Within DFT (PBEsol), the tetragonal CeRu2Si2(100) surface [I4/mmm, tetragonal] (film thickness 8.3 Å) is found to have a surface energy of 2.28 J/m². Within PET-OMAD-S (machine-learned potential), α-NaS [P-62m] is found to have a formation energy of -0.84 eV per atom. In the lab, it shows a formation enthalpy of -397 kJ/mol for Na2S2, or -1.029 eV/atom (298 K). Na substituting for Mg (site 1 of 4) in Mg4GeSiO8 [Ima2] (1 in 8) was studied in DFT (PBE), where its lattice constant a equals 5.900 Å, its lattice constant b equals 8.437 Å, its lattice constant c equals 11.76 Å, its mean distance from the doped site to its 6 nearest neighbours equals 2.222 Å and its change in volume per atom equals 2.013 %. A two-dimensional structure of FeOCl-type TiNBr (2 layers thick) was studied in r²SCAN+rVV10, where its electron affinity equals 5.68 eV. A two-dimensional structure of orthorhombic Cu2WP2Cl2 [Fmm2, orthorhombic] (4 layers thick) was studied in rev-vdW-DF2 (remark: doubtful), where its work function equals 4.03 eV. Within DFT-LDA, the cubic ThS(110) surface [Fm-3m, cubic] (film thickness 4.0 Å) (remark: doubtful) is found to have a density of states within about 0.2 eV of the Fermi level of 1.258 states/eV per atom. A substitutional silicon impurity at the gallium site (SiGa) in rhombohedral ScIn2GaO6 [R3, rhombohedral] (1/4 substitution) was studied in DFT (PBEsol), where its lattice constant a equals 5.323 Å, its lattice constant c equals 14.24 Å, its mean distance from the doped site to its 6 nearest neighbours equals 1.843 Å and its change in volume per atom equals -0.383 %. A two-dimensional structure of Ge4H was studied in HSE06 hybrid DFT, where its electron affinity equals 3.95 eV. the cubic LiNiCdIn(110) surface [F-43m, cubic] (film thickness 4.5 Å) was studied in PW91, where its density of states within about 0.2 eV of the Fermi level equals 0.638 states/eV per atom. orthorhombic ordered TiSi0.5Ge0.5 [Pmmm, orthorhombic] was studied in DFT (PBEsol), where its density of states within about 0.4 eV of the Fermi level equals 0.661 states/eV per atom. Fe2P-type Pt2Ge was studied in DFT (PBE), where its lattice constant a equals 6.820 Å, its lattice constant c equals 3.541 Å, its density equals 16.16 g/cm³, its mean distance to the nearest neighbour equals 2.511 Å and its mean distance from Ge to its 9 nearest neighbours equals 2.650 Å. Experiment gives Pt2Ge (P-62m) a = 6.68, c = 3.53 Å (Fe2P type). Within r2SCAN meta-GGA, a neutral barium vacancy defect (VBa) in rhombohedral Ba2LaTaO6 [R-3, rhombohedral] (30-atom supercell) is found to have a mean outward shift of the defect site's first shell of neighbours of 0.181 Å and a largest shift of a host atom of 0.186 Å. Within AM05, monoclinic Sn3S2Se4 [Cm, monoclinic] (remark: doubtful: it includes the strain energy of another functional's geometry) is found to have a formation energy of -0.41 eV per atom. the hexagonal HfB2(11-20) surface (film thickness 10.9 Å) was studied in DFT (PBEsol), where its calculated band gap equals 0.00 eV. When bulk HfB2 (P6/mmm) is measured, the band gap is 0 eV (a metal, no gap). triclinic SnGe2S2O4 [P1, triclinic] was studied in DFT (PBEsol), where its mean electron effective mass equals 0.32 electron masses. Within DFT (PBE), monoclinic NbWS4 [Cm, monoclinic] (remark: doubtful: it includes the strain energy of another functional's geometry) is found to have a formation energy of -0.92 eV per atom. Cu substituting for Mn (site 2 of 2) in Mn6IrPt [P-6m2] (under +1% of biaxial strain in the (0001) plane, 8.33% Cu) was studied in DFT (PBE) (remark: doubtful: the cells may be in different spin or electronic states, so their differences needn't come from the stated change), where its density of states within about 0.4 eV of the Fermi level equals 1.111 states/eV per atom, its spin polarisation near the Fermi level equals -6.10 %, its net spin moment of the cell equals 7.945 μB and its largest spin moment on one atom equals 2.639 μB. trigonal ordered ZrS0.5SeTe0.5 [P3m1, trigonal] was studied in vdW-DF-cx, where its density of states within about 0.4 eV of the Fermi level equals 0.450 states/eV per atom. Within r2SCAN meta-GGA, orthorhombic Th3Rh3Al2Ga [Amm2, orthorhombic] is found to have a mean distance from Ga to its 6 nearest neighbours of 2.799 Å. the L11 PtCo(11-20) surface [R-3m, rhombohedral] (film thickness 4.1 Å) was studied in DFT (PBE), where its mean distance to the nearest neighbour equals 2.504 Å, its distance between the film's outermost nuclei equals 2.654 Å and its shortest distance between two atoms equals 2.286 Å. BaNi2P2 [I4/mmm] was studied in SevenNet-0 (machine-learned potential), where its volume equals 18.5 Å³ per atom. Within PW91, a (0001)-oriented slab of Al3Ni2 (approximately 10 Å thick, with Ti on the outermost Al sites) is found to have a calculated band gap of 0.00 eV. Within DFT (PBE), the (11-20) surface of CuPt-ordered InGaSb2 [R3m] (8.9 Å film) is found to have an ionization potential of 4.45 eV. A substitutional lanthanum impurity at the scandium site (LaSc) in orthorhombic ScTaO4 [Pnc2, orthorhombic] (1/4 substitution) was studied in DFT (PBEsol), where its lattice constant a equals 5.233 Å, its lattice constant b equals 4.888 Å, its lattice constant c equals 5.675 Å, its mean distance from the doped site to its 6 nearest neighbours equals 2.351 Å and its change in volume per atom equals 4.734 %. Within DFT-LDA, Fe substituting for Mo in WMoS3Se [P3m1] (1 in 4) (remark: doubtful: it includes the strain energy of another functional's geometry) is found to have a substitution energy of 2.51 eV. A two-dimensional structure of tetragonal Bi2Pd [I4/mmm, tetragonal] (1 monolayer) was studied in DFT-LDA, where its density of states within about 0.2 eV of the Fermi level equals 0.412 states/eV per atom. rhombohedral Ga2ScAlO6 [R3, rhombohedral] was studied in GW (G0W0 from PBEsol), where its calculated band gap equals 5.95 eV. A two-dimensional structure of orthorhombic ordered Sn0.5Ge0.5S [Pmc21, orthorhombic] (3 layers thick) was studied in DFT-LDA (remark: doubtful), where its electron affinity equals 4.58 eV. Within r2SCAN meta-GGA, a neutral silicon vacancy defect (VSi) (site 3 of 7) in trigonal ordered Ge0.125Si0.875 [P3m1, trigonal] (Ge-rich limit, 32-atom supercell) (remark: doubtful: the cell, or its vacuum, may be too small for this result) is found to have a formation energy of 2.89 eV. A substitutional lead impurity at the silver site (PbAg) in chalcopyrite AgInS2 (1/8 substitution) was studied in DFT (PBE), where its substitution energy equals 0.60 eV. The (100) surface of NbW [Cmme] (9.7 Å film) was studied in MACE-MPA-0 (machine-learned potential), where its surface energy equals 2.99 J/m². tetragonal HfZrTiSiO8 [I-4m2, tetragonal] was studied in DFT (PBE), where its calculated band gap equals 3.52 eV.